Simulation summary

RPBE on r2SCAN+rVV10 geometries predicts that (111)-oriented polar orthorhombic Hf0.5Zr0.5O2 (space group Pca2_1) between short-circuited (0001)-oriented ruthenium electrodes (6 cation planes thick, ordered alloy, hcp Ru strained to fit the film, abrupt single-domain model, polarization counted from cubic fluorite, with 1/2 O added and 1/2 H added for each outermost cation at its top interface, polarized away from the top interface) (remark: not checked against measurements) has a change in conduction band offset at the top electrode relative to the stoichiometric interface of 0.46 eV.
RPBE on r2SCAN+rVV10 geometries gives a shorted capacitor of polar (Pca21) Hf0.5Zr0.5O2 (001) between W(110) electrodes (8 cation planes thick, ordered alloy, bcc W strained to fit the film, abrupt single-domain model, polarization counted from cubic fluorite, with 1/2 F added for each outermost cation at its top interface, polarized toward the top interface) (remark: not checked against measurements) a change in conduction band offset at the top electrode relative to the stoichiometric interface of 0.06 eV.
r2SCAN+rVV10 predicts that a shorted capacitor of polar (Pca21) Hf0.5Zr0.5O2 (001) between Mo(110) electrodes (8 cation planes thick, ordered alloy, bcc Mo strained to fit the film, abrupt single-domain model, polarization counted from cubic fluorite, with 1/2 O removed for each outermost cation at its top interface, polarized toward the top interface) (remark: not checked against measurements) has a change in conduction band offset at the top electrode relative to the stoichiometric interface of -0.43 eV.
r2SCAN+rVV10 predicts that a short-circuited TiN(111)/Hf0.5Zr0.5O2(001)/TiN(111) capacitor with a polar Pca2_1 film and Ti-terminated electrodes (abrupt-interface monodomain model, ordered alloy 8 cation planes thick, TiN (rock salt) epitaxially strained to the film, P vs. cubic fluorite, added F coverage of 1/2 per outermost cation at the upper interface, P toward the lower interface) (remark: not checked against measurements; the reference film became distorted at an interface) has a change in conduction band offset at the top electrode relative to the stoichiometric interface of -0.30 eV.